DFT results

According to r²SCAN molecular dynamics, one impact of a neutral 50 eV Ar atom on pristine (-111) facet of m-HfO2 (incident at 55° from the normal, on a line that passes 1.49 Å from O 0.6 Å below the top and 0.70 Å from Hf 0.9 Å below the top, slab at 0 K, depths below the host's highest atom, negative above it) (remark: one trajectory, not a mean) has a projectile depth d(t = 25.9 fs) of -1.31 Å, a projectile depth d(t = 30.1 fs) of -0.95 Å, a projectile depth d(t = 43.5 fs) of -0.02 Å, a projectile depth d(t = 48.8 fs) of 0.15 Å, a projectile depth d(t = 55.7 fs) of 0.02 Å and a projectile depth d(t = 84.2 fs) of -1.79 Å.